Calculated properties

Silver interstitial migration in beta-Ga2O3 (path: the lowest for long-range travel along one line, charge +1) was studied in GGA-PBEsol (remark: not checked against measurements), where its lowest principal value of the migration dipole tensor, P_saddle − ⟨P_ground⟩ with the ground state averaged over its orientations (positive when it dilates the lattice) equals -1.6 eV, its middle principal value of the elastic dipole difference between the transition state and the orientational average of the ground state, positive for expansion equals 0.0 eV and its largest principal value of the saddle-point elastic dipole tensor relative to the orientationally averaged ground-state dipole tensor (positive for lattice expansion) equals 0.6 eV. Within GGA-PBEsol, migration of the Re_Ti–v_Ti pair in rock salt TiN (path: the lowest for long-range travel) (remark: a rival form or path lies close; not checked against measurements) is found to have a lowest principal value of the migration dipole tensor, P_saddle − ⟨P_ground⟩ with the ground state averaged over its orientations (positive when it dilates the lattice) of 0.9 eV, a middle principal value of the elastic dipole difference between the transition state and the orientational average of the ground state, positive for expansion of 8.6 eV and a largest principal value of the saddle-point elastic dipole tensor relative to the orientationally averaged ground-state dipole tensor (positive for lattice expansion) of 29.6 eV. Within r²SCAN, silver interstitial migration in CuAu-I ordered In0.5Ga0.5As (space group P-4m2, #115) (an ordered alloy, path: the lowest for long-range travel, charge +1) (remark: a rival form or path lies close; not checked against measurements) is found to have a lowest principal value of the migration dipole tensor, P_saddle − ⟨P_ground⟩ with the ground state averaged over its orientations (positive when it dilates the lattice) of -0.8 eV, a middle principal value of the elastic dipole difference between the transition state and the orientational average of the ground state, positive for expansion of 1.5 eV and a largest principal value of the saddle-point elastic dipole tensor relative to the orientationally averaged ground-state dipole tensor (positive for lattice expansion) of 3.0 eV. Pt migration by the vacancy mechanism in Rh (space group Fm-3m) (path: the lowest for long-range travel, on Rh's site, paired with a vacancy of Rh) was studied in RPBE (remark: a rival form or path lies close; the same calculation in PBEsol missed its lab check), where its lowest principal value of the migration dipole tensor, P_saddle − ⟨P_ground⟩ with the ground state averaged over its orientations (positive when it dilates the lattice) equals -0.5 eV, its middle principal value of the elastic dipole difference between the transition state and the orientational average of the ground state, positive for expansion equals 2.1 eV and its largest principal value of the saddle-point elastic dipole tensor relative to the orientationally averaged ground-state dipole tensor (positive for lattice expansion) equals 12.6 eV. Ga migration by the interstitial mechanism in 3C-SiC (space group F-43m) (path: the lowest for long-range travel, charge +3) was studied in r²SCAN (remark: a rival form or path lies close; not checked against measurements), where its lowest principal value of the migration dipole tensor, P_saddle − ⟨P_ground⟩ with the ground state averaged over its orientations (positive when it dilates the lattice) equals -6.1 eV, its middle principal value of the elastic dipole difference between the transition state and the orientational average of the ground state, positive for expansion equals 7.1 eV and its largest principal value of the saddle-point elastic dipole tensor relative to the orientationally averaged ground-state dipole tensor (positive for lattice expansion) equals 7.1 eV. Be migration by the vacancy mechanism in bixbyite In2O3 (space group Ia-3) (path: the lowest for long-range travel, on In's site, paired with a vacancy of In, charge -4) was studied in GGA-PBEsol (remark: the pair may not be bound; a rival form or path lies close; not checked against measurements), where its lowest principal value of the migration dipole tensor, P_saddle − ⟨P_ground⟩ with the ground state averaged over its orientations (positive when it dilates the lattice) equals -4.2 eV, its middle principal value of the elastic dipole difference between the transition state and the orientational average of the ground state, positive for expansion equals -1.7 eV and its largest principal value of the saddle-point elastic dipole tensor relative to the orientationally averaged ground-state dipole tensor (positive for lattice expansion) equals 7.6 eV. Within r²SCAN, migration of the N_O–v_O pair in wurtzite BeO (path: the lowest for long-range travel within one plane, charge +1) (remark: a rival form or path lies close; not checked against measurements) is found to have a lowest principal value of the migration dipole tensor, P_saddle − ⟨P_ground⟩ with the ground state averaged over its orientations (positive when it dilates the lattice) of -7.3 eV, a middle principal value of the elastic dipole difference between the transition state and the orientational average of the ground state, positive for expansion of 3.6 eV and a largest principal value of the saddle-point elastic dipole tensor relative to the orientationally averaged ground-state dipole tensor (positive for lattice expansion) of 9.0 eV. Within r²SCAN, migration of the Ga_Mg–v_Mg pair in periclase (MgO) (path: the lowest for long-range travel, charge -1) (remark: a rival form or path lies close; not checked against measurements) is found to have a lowest principal value of the migration dipole tensor, P_saddle − ⟨P_ground⟩ with the ground state averaged over its orientations (positive when it dilates the lattice) of -2.5 eV, a middle principal value of the elastic dipole difference between the transition state and the orientational average of the ground state, positive for expansion of 0.2 eV and a largest principal value of the saddle-point elastic dipole tensor relative to the orientationally averaged ground-state dipole tensor (positive for lattice expansion) of 14.8 eV. Within RPBE, migration of the Ag_Cu–v_Cu pair in fcc Cu (path: the lowest for long-range travel) (remark: the same calculation in PBEsol missed its lab check) is found to have a lowest principal value of the migration dipole tensor, P_saddle − ⟨P_ground⟩ with the ground state averaged over its orientations (positive when it dilates the lattice) of -1.0 eV, a middle principal value of the elastic dipole difference between the transition state and the orientational average of the ground state, positive for expansion of 0.2 eV and a largest principal value of the saddle-point elastic dipole tensor relative to the orientationally averaged ground-state dipole tensor (positive for lattice expansion) of 5.2 eV. Within HSE, migration of the Hf_Al–v_Al pair in wurtzite AlN (path: the lowest for long-range travel, charge -2) (remark: a rival form or path lies close; not checked against measurements) is found to have a lowest principal value of the migration dipole tensor, P_saddle − ⟨P_ground⟩ with the ground state averaged over its orientations (positive when it dilates the lattice) of -7.9 eV, a middle principal value of the elastic dipole difference between the transition state and the orientational average of the ground state, positive for expansion of 1.3 eV and a largest principal value of the saddle-point elastic dipole tensor relative to the orientationally averaged ground-state dipole tensor (positive for lattice expansion) of 17.9 eV. Fluorine interstitial migration in zinc blende ZnS (space group F-43m, #216) (path: the lowest for long-range travel, charge -1) was studied in HSE (remark: not checked against measurements), where its lowest principal value of the migration dipole tensor, P_saddle − ⟨P_ground⟩ with the ground state averaged over its orientations (positive when it dilates the lattice) equals -4.4 eV, its middle principal value of the elastic dipole difference between the transition state and the orientational average of the ground state, positive for expansion equals -2.4 eV and its largest principal value of the saddle-point elastic dipole tensor relative to the orientationally averaged ground-state dipole tensor (positive for lattice expansion) equals 3.8 eV. Within HSE, potassium interstitial migration in wurtzite GaN (space group P63mc, #186) (path: the lowest for long-range travel within one plane, charge +1) (remark: not checked against measurements) is found to have a lowest principal value of the migration dipole tensor, P_saddle − ⟨P_ground⟩ with the ground state averaged over its orientations (positive when it dilates the lattice) of -8.2 eV, a middle principal value of the elastic dipole difference between the transition state and the orientational average of the ground state, positive for expansion of 3.0 eV and a largest principal value of the saddle-point elastic dipole tensor relative to the orientationally averaged ground-state dipole tensor (positive for lattice expansion) of 4.4 eV. Within GGA-PBEsol, migration of the Si_Ti–v_Ti pair in anatase TiO2 (path: the lowest for long-range travel along one line, charge -4) (remark: a rival form or path lies close; not checked against measurements) is found to have a lowest principal value of the migration dipole tensor, P_saddle − ⟨P_ground⟩ with the ground state averaged over its orientations (positive when it dilates the lattice) of -5.7 eV, a middle principal value of the elastic dipole difference between the transition state and the orientational average of the ground state, positive for expansion of -5.3 eV and a largest principal value of the saddle-point elastic dipole tensor relative to the orientationally averaged ground-state dipole tensor (positive for lattice expansion) of 9.4 eV. Sodium interstitial migration in zinc blende GaP (path: the lowest for long-range travel, charge +1) was studied in r²SCAN (remark: a rival form or path lies close; not checked against measurements), where its lowest principal value of the migration dipole tensor, P_saddle − ⟨P_ground⟩ with the ground state averaged over its orientations (positive when it dilates the lattice) equals -4.0 eV, its middle principal value of the elastic dipole difference between the transition state and the orientational average of the ground state, positive for expansion equals 6.2 eV and its largest principal value of the saddle-point elastic dipole tensor relative to the orientationally averaged ground-state dipole tensor (positive for lattice expansion) equals 6.2 eV. Within r²SCAN, H migration by the interstitial mechanism in C (space group Fd-3m) (path: the lowest for long-range travel, charge +1) (remark: this method missed its lab check) is found to have a lowest principal value of the migration dipole tensor, P_saddle − ⟨P_ground⟩ with the ground state averaged over its orientations (positive when it dilates the lattice) of -5.5 eV, a middle principal value of the elastic dipole difference between the transition state and the orientational average of the ground state, positive for expansion of -3.1 eV and a largest principal value of the saddle-point elastic dipole tensor relative to the orientationally averaged ground-state dipole tensor (positive for lattice expansion) of -0.9 eV. Ru migration by the vacancy mechanism in W (space group Im-3m) (path: the lowest for long-range travel, on W's site, paired with a vacancy of W) was studied in RPBE (remark: the same calculation in PBEsol missed its lab check), where its lowest principal value of the migration dipole tensor, P_saddle − ⟨P_ground⟩ with the ground state averaged over its orientations (positive when it dilates the lattice) equals -4.1 eV, its middle principal value of the elastic dipole difference between the transition state and the orientational average of the ground state, positive for expansion equals 3.4 eV and its largest principal value of the saddle-point elastic dipole tensor relative to the orientationally averaged ground-state dipole tensor (positive for lattice expansion) equals 3.5 eV. Within r²SCAN, Zr migration by the vacancy mechanism in Al (space group Fm-3m) (path: the lowest for long-range travel, on Al's site, paired with a vacancy of Al) (remark: the same calculation in PBEsol missed its lab check) is found to have a lowest principal value of the migration dipole tensor, P_saddle − ⟨P_ground⟩ with the ground state averaged over its orientations (positive when it dilates the lattice) of -5.7 eV, a middle principal value of the elastic dipole difference between the transition state and the orientational average of the ground state, positive for expansion of -3.1 eV and a largest principal value of the saddle-point elastic dipole tensor relative to the orientationally averaged ground-state dipole tensor (positive for lattice expansion) of 5.7 eV. Aluminum interstitial migration in β-Si3N4 (path: the lowest for long-range travel along one line, charge +3) was studied in GGA-PBEsol (remark: not checked against measurements), where its lowest principal value of the migration dipole tensor, P_saddle − ⟨P_ground⟩ with the ground state averaged over its orientations (positive when it dilates the lattice) equals -0.6 eV, its middle principal value of the elastic dipole difference between the transition state and the orientational average of the ground state, positive for expansion equals 1.8 eV and its largest principal value of the saddle-point elastic dipole tensor relative to the orientationally averaged ground-state dipole tensor (positive for lattice expansion) equals 1.8 eV. Within GGA-PBEsol, migration of the Pd_Ni–v_Ni pair in MnP-type NiSi (space group Pnma, #62) (path: the lowest for long-range travel) (remark: a rival form or path lies close; not checked against measurements) is found to have a lowest principal value of the migration dipole tensor, P_saddle − ⟨P_ground⟩ with the ground state averaged over its orientations (positive when it dilates the lattice) of 2.3 eV, a middle principal value of the elastic dipole difference between the transition state and the orientational average of the ground state, positive for expansion of 5.8 eV and a largest principal value of the saddle-point elastic dipole tensor relative to the orientationally averaged ground-state dipole tensor (positive for lattice expansion) of 8.4 eV. Cu migration by the vacancy mechanism in Nb (space group Im-3m) (path: the lowest for long-range travel, on Nb's site, paired with a vacancy of Nb) was studied in GGA-PBEsol (remark: an unconfirmed saddle; this method missed its lab check), where its lowest principal value of the migration dipole tensor, P_saddle − ⟨P_ground⟩ with the ground state averaged over its orientations (positive when it dilates the lattice) equals -0.8 eV, its middle principal value of the elastic dipole difference between the transition state and the orientational average of the ground state, positive for expansion equals 4.0 eV and its largest principal value of the saddle-point elastic dipole tensor relative to the orientationally averaged ground-state dipole tensor (positive for lattice expansion) equals 4.0 eV. Indium interstitial migration in o-HfO2 (space group Pca21, #29) (path: the lowest for long-range travel along one line, charge +1) was studied in HSE (remark: a rival form or path lies close; not checked against measurements), where its lowest principal value of the migration dipole tensor, P_saddle − ⟨P_ground⟩ with the ground state averaged over its orientations (positive when it dilates the lattice) equals -3.1 eV, its middle principal value of the elastic dipole difference between the transition state and the orientational average of the ground state, positive for expansion equals 2.4 eV and its largest principal value of the saddle-point elastic dipole tensor relative to the orientationally averaged ground-state dipole tensor (positive for lattice expansion) equals 20.2 eV. Within RPBE, Cu migration by the vacancy mechanism in hcp Co (space group P63/mmc) (path: the lowest for long-range travel, on Co's site, paired with a vacancy of Co) (remark: a rival form or path lies close; this method missed its lab check) is found to have a lowest principal value of the migration dipole tensor, P_saddle − ⟨P_ground⟩ with the ground state averaged over its orientations (positive when it dilates the lattice) of -1.1 eV, a middle principal value of the elastic dipole difference between the transition state and the orientational average of the ground state, positive for expansion of -0.8 eV and a largest principal value of the saddle-point elastic dipole tensor relative to the orientationally averaged ground-state dipole tensor (positive for lattice expansion) of 8.5 eV. Within GGA-PBEsol, titanium interstitial migration in diamond-cubic Ge (space group Fd-3m, #227) (path: the lowest for long-range travel, charge +1) (remark: the same calculation in r2SCAN missed its lab check) is found to have a lowest principal value of the migration dipole tensor, P_saddle − ⟨P_ground⟩ with the ground state averaged over its orientations (positive when it dilates the lattice) of 5.6 eV, a middle principal value of the elastic dipole difference between the transition state and the orientational average of the ground state, positive for expansion of 5.6 eV and a largest principal value of the saddle-point elastic dipole tensor relative to the orientationally averaged ground-state dipole tensor (positive for lattice expansion) of 7.7 eV. Hydrogen interstitial migration in cuprite Cu2O (path: the lowest for long-range travel, charge +1) was studied in DD-r²SCAN (remark: not checked against measurements), where its lowest principal value of the migration dipole tensor, P_saddle − ⟨P_ground⟩ with the ground state averaged over its orientations (positive when it dilates the lattice) equals 0.9 eV, its middle principal value of the elastic dipole difference between the transition state and the orientational average of the ground state, positive for expansion equals 1.1 eV and its largest principal value of the saddle-point elastic dipole tensor relative to the orientationally averaged ground-state dipole tensor (positive for lattice expansion) equals 1.5 eV.